With r²SCAN+U+rVV10, we obtain for TiOI (space group Pmmn, #59) (remark: the magnetic order is undecided) a largest local moment of 0.70 μB, a saturation magnetization of 0.18 T and a magnetic energy difference ΔE = E$_{other}$ − E$_{FM}$ (lowest-energy other order) of 0.0 meV per magnetic atom.
Calculations on Ta$_{2}$SrBa$_{3}$O$_{9}$ (space group P321, #150) with r2SCAN yield a mass per unit volume of 7.19 g cm⁻³ and an atomization energy per atom of 6.57 eV atom⁻¹.
Calculations on Nb$_{3}$CeO$_{9}$ (space group Pmmm, #47) with r2SCAN yield a ΔE$_{f}$ of -3.10 eV atom⁻¹.
Calculations on KLa(CO3)2 (space group I-42d) with HSE06 yield a calculated smallest direct gap of 6.64 eV.
With r2SCAN, we obtain for Pd$_{2}$YGe (space group Pnma, #62) a ΔE$_{f}$ of -0.94 eV atom⁻¹.
With r2SCAN, we obtain for NbAlEuNaO$_{6}$ (space group Cm, #8) a largest local moment of 6.01 μB and an abs(P(E$_{F}$)) of 99 %.
Calculations on Tl2Si2Te5 (space group C2/c) with a learned potential, on a structure that the potential relaxed and DFT didn't yield a V$_{MLIP}$ (MLIP-relaxed geometry, not DFT-relaxed) of 33.00 Å³/atom, an E$_{f}$ (MLIP energy and geometry, not DFT-relaxed) of -0.142 eV atom⁻¹ and a ΔE$_{MLIP}$ vs. competing phases (MLIP-relaxed, not DFT-relaxed) of 39 meV per atom.
With r2SCAN, we obtain for CrBaPF (space group P4/nmm, #129) an atomic volume of 20.6 Å³/atom.
Calculations on Cs2TlAsBr6 (space group Fm-3m, no. 225) with HSE06 yield a calculated band gap of 1.52 eV.
With PBE, we obtain for ZrBr (space group P-6m2) a mass per unit volume of 5.04 g cm⁻³, an energy above the convex hull of competing phases of 333 meV per atom, an atomization energy per atom of 4.47 eV atom⁻¹ and a Fermi-level density of states of 0.55 per eV per atom.
Calculations on NbNaSe$_{2}$ (space group P6$_{3}$/mmc, #194) with r²SCAN+rVV10 yield a mass per unit volume of 5.65 g cm⁻³, an energy above the convex hull of competing phases of 12 meV per atom and an atomization energy per atom of 4.52 eV atom⁻¹.
Calculations on Ga$_{2}$Ta$_{6}$CN (space group Fm-3m, #225) with r2SCAN yield a largest local moment of 0.08 μB, a saturation magnetization of 0.11 T, an abs(P(E$_{F}$)) of 1 % and a magnetic energy difference ΔE = E$_{other}$ − E$_{FM}$ (lowest-energy other order) of 3 meV per magnetic atom.
Calculations on CsTlPb2F6 (space group R3) with r²SCAN+rVV10 yield an atomic volume of 20.4 Å³/atom.
With r2SCAN, we obtain for Cs$_{3}$PO$_{4}$ (tricesium phosphate) (space group I-42m, #121) a magnetic moment of 0.00 μB/atom.
Calculations on Co$_{3}$CaB$_{2}$ (space group P6/mmm, #191) with r2SCAN yield a magnetic moment of 0.00 μB/atom.
Calculations on Fe3O5 (space group C2/c) with r²SCAN+U yield a ΔE$_{f}$ of -1.51 eV atom⁻¹.
With r2SCAN, we obtain for NH3 phase I (space group P213) a magnetic moment of 0.00 μB/atom.
With r²SCAN+rVV10, we obtain for Cu$_{4}$TlBr$_{5}$ (space group P3m1, #156) a ΔE$_{f}$ of -0.41 eV atom⁻¹.
Calculations on Hg$_{2}$Y (space group I4/mmm, #139) with r2SCAN yield a magnetic moment of 0.08 μB/atom.
With r²SCAN+rVV10, we obtain for NaNO$_{2}$ (sodium nitrite) (space group Imm2, #44) a mass per unit volume of 2.27 g cm⁻³, an energy above the convex hull of competing phases of 31 meV per atom and an atomization energy per atom of 3.88 eV atom⁻¹. When NaNO2 (Imm2) is measured, the density is 2.17 g/cm³ (293 K, from specific gravity).
Calculations on LaTiO$_{2}$N (lanthanum titanium oxynitride) (space group P2$_{1}$2$_{1}$2$_{1}$, #19) with HSE06+D3 yield a calculated smallest direct gap of 2.67 eV, a mass per unit volume of 6.52 g cm⁻³ and an energy above the convex hull of competing phases of -13 meV per atom.
With r2SCAN, we obtain for Co2NiRh (space group I-4) a magnetic moment of 1.36 μB/atom.
Calculations on CoNiSi (space group P-62m) with PBE yield a shear modulus of 84 GPa and a Young modulus of 223 GPa.
With r²SCAN+D4, we obtain for (C$_{4}$H$_{4}$N$_{2}$)(I$_{2}$) (space group C2/m, #12) a mass per unit volume of 2.70 g cm⁻³ and an energy above the convex hull of competing phases of 349 meV per atom.
With r²SCAN+D3, we obtain for ZrI$_{2}$ (zirconium diiodide) (space group P31m, #157) a magnetic moment of 0.00 μB/atom.
Calculations on Sc$_{2}$Ba$_{2}$O$_{5}$ (space group P4/mmm, #123) with r2SCAN yield a mass per unit volume of 5.23 g cm⁻³, an energy above the convex hull of competing phases of 48 meV per atom and an atomization energy per atom of 6.32 eV atom⁻¹.
With r²SCAN+rVV10, we obtain for GdIBr (space group R3m, #160) a mass per unit volume of 6.09 g cm⁻³ and an atomization energy per atom of 4.15 eV atom⁻¹.
With LDA force theorem, we obtain for tetrataenite (NiFe) (transition: Curie) a Curie–Weiss temperature from the magnetic force theorem of 1342 K, a width of the magnon spectrum from force-theorem calculations of 336 meV and a D$_{sw}$ (magnetic force theorem) of 480 meV Å². As measured, Fe0.5Ni0.5 (alloy, Fm-3m) has a spin-wave stiffness of 200 meV Å² (293 K).
Calculations on SnGd$_{3}$C (space group Pm-3m, #221) with r2SCAN yield a shear modulus of 58 GPa and a Young modulus of 141 GPa.
Calculations on SnSr$_{4}$NaSi$_{2}$ (space group I4/mcm, #140) with r2SCAN yield an atomic volume of 33.5 Å³/atom.
With r2SCAN, we obtain for SrBaS$_{4}$ (space group C2, #5) a ΔE$_{f}$ of -1.64 eV atom⁻¹.
With r²SCAN+U, we obtain for TiMnO$_{2}$F$_{2}$ (space group I4$_{1}$md, #109) a mass per unit volume of 4.13 g cm⁻³ and an energy above the convex hull of competing phases of 28 meV per atom.